First-principles data

4H-silicon carbide, Cl substitutional on C complexed with an As substitutional on Si, 4H polytype, charge +1, spin 1/2, on the hexagonal site of C and the hexagonal site of Si, about Cs symmetry, nucleus: C with 4 Si at 1.88 to 1.89 Å, 4.4 Å from the atom with the most spin
functional: DD-PBE0 on HSE06 geometries
isotropic ¹³C hyperfine coupling a: 22.6 MHz
axial ¹³C hyperfine coupling b (A∥ = a + 2b): 1.36 MHz
net spin on the atom (in its Voronoi cell): 0.014 electrons